First-principles data

CuZnP2O7 in C2, neutral Cu-on-P antisite, 33-atom cell by r²SCAN -> mean outward shift of the defect site's first shell of neighbours 0.194 Å, largest shift of a host atom 0.960 Å
BaCuBi in P-6m2, neutral Bi antisite on the Cu site, periodic cell with 24 atoms by r²SCAN -> mean outward shift of the defect site's first shell of neighbours 0.384 Å, largest shift of a host atom 0.384 Å
Al4NP3 in Amm2, neutral N-site vacancy, periodic cell with 32 atoms by r²SCAN -> mean outward shift of the defect site's first shell of neighbours 0.408 Å, largest shift of a host atom 1.172 Å
Ca2AlNbO6 in P21/c, neutral Nb vacancy, 40-atom cell by r²SCAN -> mean outward shift of the defect site's first shell of neighbours 0.147 Å, largest shift of a host atom 0.365 Å
Zr2Te in C2/m, neutral Zr vacancy (next to 5 Te and 8 Zr), 36-atom cell by r²SCAN -> mean outward shift of the defect site's first shell of neighbours -0.001 Å, largest shift of a host atom 0.155 Å
MnCu2Ga in P4/mmm, neutral Cu antisite on the Mn site, periodic cell with 32 atoms by r²SCAN -> mean outward shift of the defect site's first shell of neighbours -0.025 Å, largest shift of a host atom 0.037 Å
Sn4Sb2TeSe in Fmm2, neutral Te-on-Sn antisite (next to 2 Sb, 2 Se and 2 Te), 32-atom cell by r²SCAN -> mean outward shift of the defect site's first shell of neighbours 0.102 Å, largest shift of a host atom 0.473 Å
Th2Pd2In in P4/mbm, neutral Th antisite on the Pd site, periodic cell with 30 atoms by r²SCAN -> mean outward shift of the defect site's first shell of neighbours 0.123 Å, largest shift of a host atom 0.168 Å
MgInVCl6 in P312, neutral Cl-site vacancy, periodic cell with 27 atoms by r²SCAN -> mean outward shift of the defect site's first shell of neighbours 0.350 Å, largest shift of a host atom 0.561 Å
TbFe2Si2 in I4/mmm, neutral Tb-site vacancy, periodic cell with 25 atoms by GGA-PBEsol (remark: not the ground state) -> mean outward shift of the defect site's first shell of neighbours -0.002 Å, largest shift of a host atom 0.026 Å
CuCdAlS3 in Cm, neutral Al-site vacancy, periodic cell with 36 atoms by r²SCAN -> mean outward shift of the defect site's first shell of neighbours -0.014 Å, largest shift of a host atom 0.167 Å
Gd6BiO12 in R-3, neutral O-site vacancy (next to 1 Bi), periodic cell with 38 atoms by GGA-PBEsol -> mean outward shift of the defect site's first shell of neighbours 0.184 Å, largest shift of a host atom 0.250 Å